{"compound": "Cu-Au-Zn compound CuAu5Zn8", "space_group": "I-4", "method": "DFT-r2SCAN", "bare intraband plasma frequency ħω_p [eV]": 5.76, "minimum Drude plasma frequency over polarization directions [eV]": 5.55, "lowest bulk plasmon energy [eV]": 12.07, "Q_LSP (−ε′/ε″) at 633 nm": 1.1, "opaque-surface solar absorptance α_sol [%]": 20, "daylight transmission at 10 nm thickness [%]": 19}
{"compound": "Fe2Zn", "space_group": "P-3m1", "method": "DFT-r2SCAN", "intensity reflection coefficient at 450 nm [%]": 54, "intensity reflection coefficient at 550 nm [%]": 52, "intensity reflection coefficient at 633 nm [%]": 53, "intensity reflection coefficient at 650 nm [%]": 54}